Simulation summary

4H-SiC, scandium–fluorine defect pair (ScSi–FC), 4H host, defect charge 0, C1 with pseudo-Cs symmetry
functional: r²SCAN
fluorine–silicon bond distance in the defect center: 1.630 angstrom
total spin moment m_spin: 0 Bohr magnetons